DFT results

compound & space group & method & result \\
\hline
Sr4Nb2O9 & P1 & DFT-r2SCAN & mean electron mass 1.70 electron masses \\
B2HfIr5Sc2 & P4/mbm & DFT-r2SCAN & unscreened plasma energy of free electrons 3.62 eV; least unscreened plasma energy over polarisations 0.95 eV; lowest plasmon 17.14 eV; sunlight absorbed by an opaque piece 47 %; daylight through a 10 nm film 23 %; width of hyperbolic range 0.58 eV \\